Simulation summary

| formula | case | theory | remark | result |
|---|---|---|---|---|
| CHCNH* dissociation into CNH* and CH* on Rh(111) | - | r2SCAN+rVV10//rev-vdW-DF2 | not checked against measurements; the slab's lower magnetic state isn't used | reaction energy (each species adsorbed separately) -0.57 eV |
| elementary step cyclo[C(CH3)CH2CH2CH2CH]* → cyclo[C(CH3)CH2CH2CHCH]* + H* on the Ru(0001) surface | - | r2SCAN+rVV10//rev-vdW-DF2 | not checked against measurements | reaction energy (each species adsorbed separately) -0.47 eV |
| Si(100)-2×1:Cl, with a single Cl on every dimer atom | reaction Cl* + SiH3Me → H* + SiH2MeCl (SiH3Me = methylsilane), cell footprint 1.18 nm² | ωB97M-V//r2SCAN+rVV10 | not checked against measurements | reaction energy (from the separated reactants to the adsorbed products) -0.28 eV; reaction energy (from the separated reactants to the separated products) -0.13 eV |
| CO* → C* + O* on Co/Si-terminated CoSi2(110) | - | optB88-vdW//rev-vdW-DF2 | not checked against measurements | reaction energy (each species adsorbed separately) -0.15 eV |
| the reaction CH3CH2CH2CH2* → CH3CH2CH2CH* + H* on Co(0001) | - | optB88-vdW//rev-vdW-DF2 | not checked against measurements | reaction energy (each species adsorbed separately) -0.10 eV |
| amorphous Si3N4 with surface densities of 4.3 NH2 and 4.3 NH per nm² | reaction Mo(CO)6 → Mo(CO)5* + CO at a full inhibitor layer of butyltrihydroxysilane (bound by Si(nBu)(OH)3 + NH2* → SiC4H11O3* + NH3; 3.4 per nm²), less one molecule per cell,, cell footprint 1.16 nm² | HSE06-D3(BJ)//r2SCAN+rVV10 | not checked against measurements; its edge-sharing tetrahedra may be unusually reactive; one patch of a glass that a learned potential made; the reference layer relaxed to a lower form; the slab has a lower form | reaction energy (from the separated reactants to the adsorbed products) 0.81 eV; reaction energy (from the separated reactants to the separated products) 0.64 eV |
| reaction of adsorbed SiF with adsorbed H to form adsorbed HF and adsorbed Si on molybdenum (111) | - | rev-vdW-DF2 | not checked against measurements | reaction energy (each species adsorbed separately) 1.03 eV |
| Si(111) with H termination away from the reaction site | reaction Cl* + H* → HCl(g) (recombinative desorption) at two neighbouring top atoms (Ge-Cl and Ge-H), cell cross-section 1.15 nm² parallel to the surface | RPBE//r2SCAN+rVV10 | not checked against measurements; a state with two lone dangling bonds may have a lower, spin-polarized form | reaction energy (to the separated products) 2.01 eV; reaction energy (to the adsorbed products, before desorption) 1.88 eV; desorption energy of the gaseous product 0.12 eV |
| Ir(111) whose terrace holds 3.9 F atoms per nm² | etch step *IrF4 + *F → IrF5(g) (the Ir is an adatom, and takes F from the terrace), simulation cell with a 1.02 nm² cross-section parallel to the surface | rev-vdW-DF2//r2SCAN+rVV10 | not checked against measurements; the open-shell product is less sure | reaction energy (to the separated products) 3.50 eV; desorption energy of the gaseous product 3.22 eV; desorption energy of the gaseous product (from its lowest adsorbed form found) 3.28 eV |
| chlorinated monoclinic HfO2(-111), with 9.2 Cl per nm² | ligand transfer Cl* + Sn(acac)2 → acac* + SnCl(acac), which hands acac to a top Hf atom (originally bonded to 4 O and 3 Cl), 1.31 nm² cell | HSE06-D3(BJ)//r2SCAN+rVV10 | not checked against measurements; a far lower form of the product probably exists; includes the strain of a crowded layer | reaction energy (from the separated reactants to the separated products) -0.29 eV; reaction energy (from the separated reactants to the adsorbed products, before desorption) -1.18 eV; desorption energy of the gaseous product 0.88 eV |
| SiClN(CH3)2* → SiN(CH3)2* + Cl* on the Si-terminated NiSi2(111) surface | - | rev-vdW-DF2 | not checked against measurements | reaction energy (each species adsorbed separately) -0.19 eV |
| (0001) face of 4H-SiC with a single OH on every outermost silicon | reaction O-H* + Ru(EtCp)2 → O-Ru(EtCp)* + EtCpH (Ru(EtCp)2 = bis(ethylcyclopentadienyl)ruthenium), cell footprint 0.98 nm² | r2SCAN+rVV10 | not checked against measurements; on the hexagonally stacked one of this polytype's two terraces; the gaseous product is hardly bound there | reaction energy (from the separated reactants to the adsorbed products) 1.85 eV |
| TiN(111) ending in a complete oxygen layer at the would-be nitrogen sites, with every third O atom bonded to H | reaction O-H* + SiMe3(NMe2) → O-SiMe3* + HNMe2 (SiMe3(NMe2) = (dimethylamino)trimethylsilane), cell footprint 0.93 nm² | r2SCAN+rVV10 | not checked against measurements | reaction energy (from the separated reactants to the adsorbed products) -0.96 eV; reaction energy (from the separated reactants to the separated products) -0.77 eV; desorption energy of the gaseous product 0.19 eV |
| surface reaction PtCl2* → PtCl* + Cl* on the Si-terminated PtSi(011) surface (axes b < a < c) | - | rev-vdW-DF2 | this method puts whole depositions too far uphill | reaction energy (each species adsorbed separately) -0.61 eV |
| Hf(NH3)Br4(ads) → Hf(NH3)Br3(ads) + Br(ads) on HfN(100) with mixed Hf/N termination | - | r2SCAN+rVV10//rev-vdW-DF2 | this method puts whole depositions too far uphill; the program warned about an electronic state | reaction energy (each species adsorbed separately) 0.53 eV |
| formation of surface-bound cyclopentadienyl and SiH2 from adsorbed cyclo[CH(SiH2)CHCHCHCH] on the Ni termination of δ-Ni2Si(100) (lattice constants b < a < c) | - | r2SCAN+rVV10//rev-vdW-DF2 | not checked against measurements | reaction energy (each species adsorbed separately) 0.27 eV |
| Ti(C6H6)2* decomposition to Ti(C6H6)* and C6H6* over the Si-terminated (210) facet of TiSi (lattice parameters ordered b < c < a) | - | rev-vdW-DF2 | this method puts whole depositions too far uphill | reaction energy (each species adsorbed separately) -0.76 eV |
| a-Al2O3 slab with 7.2 surface OH per nm² | reaction O-H* + CoCp2 → O-Co(C5H5)* + CpH (CoCp2 = bis(cyclopentadienyl)cobalt), cell footprint 1.11 nm² | HSE06-D3(BJ)//r2SCAN+rVV10 | not checked against measurements; one patch of a glass that a learned potential made; the slab has a lower form | reaction energy (from the separated reactants to the adsorbed products) 0.06 eV |
| H-transfer step from adsorbed CHCC to the Ni(111) surface, CHCC* → CCC* + H* | - | optB88-vdW//rev-vdW-DF2 | not checked against measurements | reaction energy (each species adsorbed separately) 0.42 eV |
| CH2CCH2(ads) → CH2CCH(ads) + H(ads) on IrAl(110) with mixed Al/Ir termination | - | r2SCAN+rVV10//rev-vdW-DF2 | not checked against measurements | reaction energy (each species adsorbed separately) -0.95 eV |
| amorphous SiO2 with 4.1 OH per nm² | reaction O-H* + Ru(EtCp)(NC4H4) → O-Ru(EtCp)* + pyrrole (Ru(EtCp)(NC4H4) = (ethylcyclopentadienyl)(pyrrolyl)ruthenium), 1.45 nm² cell | optB88-vdW//r2SCAN+rVV10 | not checked against measurements; one patch of a glass that a learned potential made; the slab has a lower form | reaction energy (from the separated reactants to the adsorbed products) -1.07 eV; reaction energy (from the separated reactants to the separated products) 0.37 eV; reaction energy (from the separated reactants to the separated products, with the surface annealed) 0.20 eV; desorption energy of the gaseous product 1.45 eV |
| reaction Al(CH3)2BrCl* + TiBr3* → Ti(CH3)Br3* + Al(CH3)BrCl* on the Al-terminated Al3Ti(110) surface | - | RPBE//rev-vdW-DF2 | this method puts whole depositions too far uphill; the program warned about an electronic state | reaction energy (each species adsorbed separately) -0.21 eV |
| the reaction CH3OH* + F* → CH3O* + HF* on W(110) | - | RPBE//rev-vdW-DF2 | not checked against measurements | reaction energy (each species adsorbed separately) 0.23 eV |
| MoOCl4* → MoOCl3* + Cl* on the Si-terminated Mo3Si(110) surface | - | RPBE//rev-vdW-DF2 | this method puts whole depositions too far uphill | reaction energy (each species adsorbed separately) -0.20 eV |
| reaction Ti(CH3CH(CH2)CH3)(CH3)Cl2* → Ti(CH3C(CH2)CH3)(CH3)Cl2* + H* on Al-terminated γ-TiAl(110) | - | optB88-vdW//rev-vdW-DF2 | this method puts whole depositions too far uphill | reaction energy (each species adsorbed separately) 0.16 eV |
| decomposition of surface-bound AlH(CH3)2 to surface-bound AlH(CH3) and CH3 on aluminum-terminated Al3Ta(110) | - | RPBE//rev-vdW-DF2 | this method puts whole depositions too far uphill | reaction energy (each species adsorbed separately) 0.15 eV |
| reaction Ti(N(CH3)2)* → Ti* + N(CH3)2* on Si/Ti-terminated C54-TiSi2(131) (axes a < b < c) | - | rev-vdW-DF2 | this method puts whole depositions too far uphill | reaction energy (each species adsorbed separately) 0.65 eV |
| elementary step COH* + * → CO* + H* on tetragonal MoSi2(112) with Si termination | - | r2SCAN+rVV10//rev-vdW-DF2 | not checked against measurements | reaction energy (each species adsorbed separately) -0.32 eV |
| elementary step SiH3CH3* + * → SiH2CH3* + H* on tetragonal WSi2(112) with Si termination | - | RPBE//rev-vdW-DF2 | not checked against measurements | reaction energy (each species adsorbed separately) -1.19 eV |
| dissociation of adsorbed CNH2 into adsorbed CNH and adsorbed H on the Ru/Si-terminated (110) surface of CsCl-type RuSi | - | rev-vdW-DF2 | not checked against measurements | reaction energy (each species adsorbed separately) 0.25 eV |
| otherwise clean Si(001)-2×1 with one As atom in the nearest like top site not bonded to the site | reaction Cl* + H* → HCl(g) (recombinative desorption) at neighbouring atoms of two dimers in one row (Si-Cl and Si-H), cell cross-section 2.36 nm² parallel to the surface | rev-vdW-DF2//r2SCAN+rVV10 | not checked against measurements | reaction energy (to the separated products) 2.44 eV |
| amorphous hydrogenated silicon carbide (a-SiC:H) containing 42 at.% hydrogen (Si40C44H60 model) | reaction Si-C + HF → Si-F + H-C of one molecule with one Si-C bond, one representative site: d(Si–C) = 1.92 Å, attacked Si neighbors 4 C, leaving C neighbors 2 H + 2 Si, ∠Si–C–X = 103°, 109°, 120° from this bond | rev-vdW-DF2 on r2SCAN+rVV10 geometries | the same calculation in r2SCAN+rVV10 missed its lab check on reaction energies; the glass is a bond-switching model | reaction energy (from the free gas and the empty glass, negative if favourable) 0.07 eV |